DFT results

the Wannier-Mott model (on r2SCAN's masses and permittivity) predicts that Ag3Hg2In3Te8 (No. 81) (remark: by the Wannier-Mott model) has a theoretical excitonic binding energy entering the optical bandgap of 0.00 eV.
r2SCAN gives Mn3FeGe2 (No. 72) a lowest energy change on exchanging the positions of two dissimilar atoms of -0.09 eV.
r2SCAN predicts that Ca4Sb2O9 (No. 165) has a density of 4.46 g/cm^3, a decomposition energy (negative if stable) of 17 meV/atom and an atomisation energy per atom of 5.17 eV/atom.
r2SCAN gives Ni5Cu7 (No. 164) a bulk modulus K of 184 GPa.
HSE06 predicts that SrTeO4 (No. 60) has a net magnetic moment μ of 0.00 μB/atom.
r2SCAN predicts that a (100) slab of RbBePO4 (No. 33) has a specific surface energy of 0.55 J/m^2.
HSE06, as a correction to r2SCAN+rVV10 gives a (013) slab of Lu2WO6 (No. 13) a HSE06 ionization potential of 7.98 eV and a HSE06 electron affinity of 3.23 eV.
r2SCAN gives ScCd5 (No. 65) a density of 7.89 g/cm^3, a decomposition energy (negative if stable) of 11 meV/atom, an atomisation energy per atom of 1.72 eV/atom and a DOS(EF) of 0.46 per eV per atom.
r2SCAN+DMFT at 600 K predicts that GdTiO3 (No. 62) (double counting: following, kelvin: 600) has a relative DMFT spectral weight of the magnetic ions at the poorer gap edge (taken as 0 for no gap or a gap set by a wide band) of 84 %.
r2SCAN predicts that Am2CoAl4Ge2 (No. 139) has a theoretical VBM–CBM gap of 0.00 eV.
r2SCAN predicts that BeGeAsP (No. 9) has a bulk modulus K of 84 GPa.
HSEsol predicts that Cs10As2S8BrCl3 (No. 8) has a theoretical band gap with SOC of 3.40 eV, a density of 3.38 g/cm^3 and a decomposition energy (negative if stable) of 54 meV/atom.
r2SCAN predicts that a (211) slab of cubic Laves phase ScAl2 has a work function Φ of 3.89 eV.
the study of adsorption in HSE06+D4 (starting from r2SCAN's structures) predicts that a (310) slab of Bi2SiO5 (No. 36) has a HSE06-D4 adsorption energy of CO of -0.26 eV.
HSE06 gives Bi3InO6 (No. 148) a theoretical minimum direct energy gap of 3.42 eV and a theoretical band gap with SOC of 3.13 eV.
r2SCAN gives Hf4SiN2H (No. 63) a density of 12.28 g/cm^3, an atomisation energy per atom of 6.48 eV/atom and a DOS(EF) of 0.345 per eV per atom.